Simulation summary

When the (11$\bar{2}$0) face of rhombohedral AlZn$_{2}$PtY$_{4}$ (R$\bar{3}$m, #166) (film thickness 12.4 Å) is calculated with r2SCAN, the work function is 3.59 eV. We ran HSE06 on the (001) surface of Mo2VO6 (P42/mnm) (12.5 Å film) (remark: doubtful: this k-mesh is coarse for a metal) and found that its work function is 4.41 eV. We ran HSE06 on the (101) face of tetragonal AuMgBa (P4/nmm, #129) (film thickness 11.9 Å) and found that its work function is 3.29 eV. When a (001) thin film of strontium monogermanide (SrGe) (about 10 Å thick, with yttrium in place of the outermost strontium) is calculated with SCAN+rVV10, the work function is 3.28 eV.